Simulation summary

YbLaH₂O₄ in No. 6, biaxial ε_∥ = -1.6%, (100) plane by HSE06 -> lattice constant a 4.380 Å, length of lattice vector b 3.660 Å, unit cell dimension c 6.048 Å, density ρ 6.804 g/cm^3, average nearest-neighbour interatomic distance 1.617 Å, min. Yb–1NN distance 2.225 Å
RuO₂ in No. 136 by r²SCAN -> lattice constant a 4.483 Å, unit cell dimension c 3.112 Å, density ρ 7.064 g/cm^3, average nearest-neighbour interatomic distance 1.936 Å, min. Ru–1NN distance 1.936 Å, maximum first-shell Ru–neighbour separation r_max 1.986 Å [observed: a = 4.49, c = 3.11 Å (tetragonal), density 6.97 g/cm³ (tetragonal, relative density)]
Ti₂HfSe₆ in No. 12, biaxial ε_∥ = -2.4%, (001) plane by r²SCAN -> lattice constant a 12.33 Å, length of lattice vector b 4.772 Å, unit cell dimension c 8.353 Å, density ρ 5.791 g/cm^3, average nearest-neighbour interatomic distance 2.528 Å, min. Ti–1NN distance 2.485 Å
NiIr₅ in No. 38, 8 GPa by r²SCAN -> lattice constant a 4.337 Å, length of lattice vector b 2.700 Å, unit cell dimension c 13.85 Å, density ρ 20.88 g/cm^3, average nearest-neighbour interatomic distance 2.629 Å, min. Ir–1NN distance 2.607 Å
Mg₃Hg₂SSe₄ in No. 160, +2.4% [0001] uniaxial strain by HSE06 -> lattice constant a 4.214 Å, unit cell dimension c 52.90 Å, density ρ 5.034 g/cm^3, average nearest-neighbour interatomic distance 2.578 Å, min. S–1NN distance 2.470 Å, maximum first-shell S–neighbour separation r_max 2.589 Å
PdCo in No. 166, 12 GPa by PBEsol -> lattice constant a 2.595 Å, unit cell dimension c 12.47 Å, density ρ 11.33 g/cm^3, average nearest-neighbour interatomic distance 2.562 Å, min. Pd–1NN distance 2.562 Å, maximum first-shell Pd–neighbour separation r_max 2.595 Å
hexagonal close-packed Al, -1.6% [0001] uniaxial strain by r²SCAN (remark: doubtful: the k-mesh, or the interpolation on it, may be too coarse) -> lattice constant a 2.826 Å, average nearest-neighbour interatomic distance 2.803 Å, min. Al–1NN distance 2.803 Å, maximum first-shell Al–neighbour separation r_max 2.826 Å, mean lateral strain ε_lat 0.184 %
Hf3Zr3N2 in R32, at 6 GPa by r²SCAN -> lattice constant a 5.537 Å, unit cell dimension c 15.45 Å, density ρ 10.16 g/cm^3, average nearest-neighbour interatomic distance 2.219 Å, min. Hf–1NN distance 2.199 Å, maximum first-shell Hf–neighbour separation r_max 2.199 Å